## Cs2RbLuCl6 [#225]
r2SCAN + SOC results
valence spin splitting: 0.00 meV
valence spin splitting coefficient α: 0.00 eV Å
conduction spin splitting: 0.00 meV
conduction spin splitting coefficient α: 0.00 eV Å

## AlTiVO6 [#102]
DFT (r2SCAN) results
volume: 9.7 Å³ per atom

## BaLaIrO6 [#149]
DFT (r2SCAN) results
mean Bader basin volume (Ba): 26.7 Å³
mean Bader basin volume (La): 19.8 Å³
mean Bader basin volume (Ir): 10.2 Å³
mean Bader basin volume (O): 16.6 Å³

## YBiRuO6 [#163]
DFT (r2SCAN) results
electrons per atom (filled shells, Ru 4d): 5.5
band centre from the Fermi level (filled shells, Ru 4d): -4.53 eV
electrons per atom (filled shells, O 2p): 4.9
band centre from the Fermi level (filled shells, O 2p): -3.01 eV